## AgCuMgSiTe4 (I-4)
hybrid DFT (HSE06) results
volume: 29.6 Å³/atom